Calculated properties

* Fe8Si (space group I4/mmm, #139): r2SCAN B0 157 GPa
* 2H-silver aluminium oxide: an optimally tuned hybrid with spin-orbit coupling calculated bandgap energy 3.64 eV; vs observed: AgAlO2 (β, cristobalite type): band gap 2.95 eV
* ordered Ta0.25Nb0.75 (space group Fm-3m, #225): r2SCAN elastic shear modulus 37 GPa, Young's modulus 105 GPa
* La2HfO5 (space group Pnma, #62): HSE06 net spin moment 0.00 μ_B/atom